Calculations on ordered YSc0.5In0.5N2 in Cmmm, no. 65 with DD-RSH-CAM yield a theoretical band gap of 2.07 eV.

With HSE06, we obtain for HfV2Rh9 in P-3m1 (+1.6% biaxial strain in the (0001) plane, other dimensions held) a theoretical band gap of 0.00 eV.